Simulation summary

[HSE06] substitutional carbon (C_O) near the interface in an amorphous HfO₂-on-InGaZn₄O₇ stack, both layers amorphous, d_int = 0.2 Å (in a-HfO₂, from interface #1) (remark: one site in one model; a metastable level; this method missed its lab check): Fermi level above the amorphous InGaZn₄O₇ VBM at which charge states -1 and -2 have equal formation energy = 2.36 eV